First-principles data

- Hf5Zn (110) (P4/mmm), 4.4 Å thin film: DFT (LDA) density of states within about 0.2 eV of the Fermi energy 1.286 states/eV per atom